Calculated properties

| Compound | Space group | Method | Remark | ΔEf [eV per atom] |
|---|---|---|---|---|
| monoclinic gold indium chloride (AuInCl4) | C2/m, #12 | LDA | doubtful: it includes the strain energy of another functional's geometry | -0.99 |